First-principles data

LaIrGa₂ (Cmcm, #63)
functional: rev-vdW-DF2
formation energy: -0.68 eV per atom